DFT results

non-crystalline Si$_{3}$N$_{4}$ with 4.3 surface NH$_{2}$ and 4.3 surface NH per square nanometer, triisobutylaluminium adsorbed, 2.33 nm² cell
functional: r²SCAN+rVV10
remark: one patch of a glass that a learned potential made; the slab has a lower form
change in the cell's dipole moment on adsorption (positive if its positive end points outward): -0.79 e Å
adsorption-energy ZPE correction: 0.05 eV
entropy change upon adsorption within the harmonic approximation, T = 250 °C, p = 1 bar: -229 J/(mol K)

clean (100) surface of TiN, reaction Mo(MeCp)(CO)2(NO) → Mo(MeCp)(CO)2(NO)* (between the inhibitors; Mo(MeCp)(CO)2(NO) = dicarbonyl(methylcyclopentadienyl)(nitrosyl)molybdenum) at a full inhibitor layer of acetylacetone (enol) (bound by Hacac → C5H7O2* + ½ H2; 3.4 per nm²), less one molecule per cell,, 1.78 nm² cell, gas at 10 Pa
functional: transition-state theory on r²SCAN+rVV10
remark: not checked against measurements; from a constrained structure, not a true saddle; the top may be a constrained point on the way into the layer; with estimated vibrations
log10 of the net turnover frequency in s⁻¹ at 150 °C, neglecting competing reactions: -1.6
log10 of the net turnover frequency in s⁻¹ at 250 °C, neglecting competing reactions: -1.9

bare copper(111), reaction [CH3O3S]* + Ru(tmm)(CO)3 → [CH3O3S]Ru(tmm)(CO)2* + CO (Ru(tmm)(CO)3 = tricarbonyl(trimethylenemethane)ruthenium) at a full inhibitor layer of methanesulfonic acid (bound by MeSO3H → CH3SO3* + ½ H2; 5.4 per nm²), less one molecule per cell,, 1.48 nm² cell, gas at 10 Pa
functional: transition-state theory on rev-vdW-DF2//r²SCAN+rVV10
remark: not checked against measurements; the reference layer relaxed to a lower form; with estimated vibrations
log10 of the rate constant from the adsorbed state in s⁻¹ at 250 °C: -3.8
Arrhenius desorption energy E$_{des}$ of the gaseous product, T = 250 °C: 0.26 eV
log10(k$_{des}$/s⁻¹) of the gaseous product at 250 °C: 12.0
log10 of the reaction probability at 250 °C: -18.2

amorphous WO3 with 4.1 OH per nm² (a model of tungsten's native oxide), tetrakis(dimethylamido)hafnium adsorbed on a full inhibitor layer of butylphosphonic acid (bound by BuPO3H2 + OH* → PC4H10O3* + H2O; 1.4 per nm²), 1.46 nm² cell
functional: HSE06-D3(BJ)//r²SCAN+rVV10
remark: not checked against measurements; one patch of a glass that a learned potential made
adsorption energy of the intact molecule, negative when bound: -1.15 eV

Al$_{2}$O$_{3}$ (amorphous, bare surface), reaction Ru(PhEt)(Et-chd) → Ru(PhEt)* + Et-chd (Ru(PhEt)(Et-chd) = (1-ethyl-1,4-cyclohexadiene)(ethylbenzene)ruthenium), 1.11 nm² cell, gas at 10 Pa
functional: transition-state theory on r²SCAN+rVV10
remark: this method missed its lab check on sticking probabilities; a higher saddle may lie on the way; a lower path may exist; crowded by its periodic images; one patch of a glass that a learned potential made; the saddle may be that of another motion
log10 of the reverse rate constant in s⁻¹ at 250 °C: 5.3
log10 of the reaction probability at 250 °C: -5.6

amorphous SiO$_{2}$ with 4.1×10¹⁴ OH/cm², reaction O-[C3H9Si]* + Si(NCO)4 → O-Si(NCO)3* + [C3H9Si]NCO at a full inhibitor layer of (dimethylamino)trimethylsilane (bound by SiMe3(NMe2) + H* → SiC3H9* + C2H7N; 2.8 per nm²), 1.45 nm² cell
functional: optB88-vdW//r²SCAN+rVV10
remark: not checked against measurements; an unconfirmed saddle; one patch of a glass that a learned potential made; the slab has a lower form
apparent activation energy relative to the separated reactants: 1.56 eV
activation barrier from the adsorbed state: 2.53 eV

(2×1)-O/Mo(110) with 1/2 ML of O at 3-fold sites, (cyclopentadienyl)tris(dimethylamido)hafnium adsorbed, 1.12 nm² cell
functional: optB88-vdW//r²SCAN+rVV10
remark: not checked against measurements; crowded by its periodic images
adsorption energy of the intact molecule, negative when bound: -1.75 eV

Si$_{0.5}$Ge$_{0.5}$(100) surface in which each Si–Ge dimer has OH on Si and H on Ge, with the OH alternating between the two sides of the row, reaction O-H* + MoO2Cl2 → O-MoOCl2(OH)*, 1.22 nm² cell
functional: r²SCAN+rVV10
remark: one random arrangement of the alloy
H–O separation at the saddle point for the bond that forms: 1.21 angstrom
Mo–O separation at the saddle point for the bond that forms: 2.21 angstrom
O–H separation at the saddle point for the bond that breaks: 1.24 angstrom
lower bound on the magnitude of the imaginary vibrational frequency at the transition state: 1526 cm⁻¹

4H-SiC(0001), with one OH on each top Si atom, reaction O-H* + Mo(PhEt)2 → O-Mo(PhEt)(PhEt·H)* (Mo(PhEt)2 = bis(ethylbenzene)molybdenum), 0.98 nm² cell, gas at 10 Pa
functional: transition-state theory on HSE06-D3(BJ)//r²SCAN+rVV10
remark: r2SCAN+rVV10 missed its lab check on sticking probabilities; a lower path may exist; an electron probably moves on adsorption; crowded by its periodic images; on the hexagonally stacked one of this polytype's two terraces; with estimated vibrations
log10 of the rate constant from the adsorbed state in s⁻¹ at 250 °C: -11.7

hydroxylated monoclinic ZrO2(-111), with 4.5 bridging OH per nm², carrying the product of O-H* + MoCp2H2 → O-MoH2(C5H5)* + CpH, reaction MoH2(C5H5)* + H2 → MoH3* + CpH, 1.33 nm² cell
functional: HSE06-D3(BJ)//r²SCAN+rVV10
remark: not checked against measurements; its electronic state is in doubt
ΔE$_{rxn}$ (separated reactants → separated products): 1.72 eV
energy of desorption of the volatile product: 1.59 eV

amorphous HfO$_{2}$ with 6.7×10¹⁴ OH/cm², H2O adsorbed on a full inhibitor layer of 1-hexyne (bound by BuCCH + OH* → C6H9* + H2O; 5.0 per nm²), 1.19 nm² cell
functional: r²SCAN+rVV10
remark: this method missed its lab check on layers' densities and losses; one patch of a glass that a learned potential made; the reference surface relaxed to a lower form
adsorption energy of the intact molecule, negative when bound: -0.91 eV

Mo native oxide, modeled as a-MoO$_{3}$ with 4.1 OH/nm², reaction Ru(tmm)(CO)3 → Ru(tmm)(CO)2* + CO (Ru(tmm)(CO)3 = tricarbonyl(trimethylenemethane)ruthenium) at a full inhibitor layer of (dimethylamino)trimethylsilane (bound by SiMe3(NMe2) + H* → SiC3H9* + C2H7N; 2.7 per nm²), less one molecule per cell,, 1.46 nm² cell, gas at 10 Pa
functional: transition-state theory on rev-vdW-DF2//r²SCAN+rVV10
remark: not checked against measurements; a structure isn't fully relaxed; from a constrained structure, not a true saddle; one patch of a glass that a learned potential made; with estimated vibrations
log10 of the net turnover frequency in s⁻¹ at 250 °C, neglecting competing reactions: -11.3
log10 of the net turnover frequency in s⁻¹ at 350 °C, neglecting competing reactions: -9.4